- Ca4Cu4SbAs3 [I4mm]: HSE06 ΔH_mix relative to CaCuAs (P4/nmm) and CaCuSb (P4/nmm) 13.66 meV per atom